Simulation summary

Task: estimate the LAK on r2SCAN geometries result for an O atom (neighbours Zn at 1.95 Å (which has 4 O), Zn at 1.97 Å (4 O), In at 2.12 Å (6 O), In at 2.37 Å (6 O); 2.49 Å from the defect) at interstitial H (charge 0; as H on metal; nearest metals Zn at 1.8 Å, In at 2.4 Å, Zn at 2.6 Å, In at 2.7 Å and Zn at 2.8 Å) in amorphous InGaZnO4 of low density (5.24 g/cm³) (remark: a learned potential made the glass; the structure isn't a minimum in HSE06; this form is never the stable one in HSE06).
Answer: net s spin on the atom (in its PAW sphere) 0.004 electrons and net p spin on the atom (in its PAW sphere) 0.097 electrons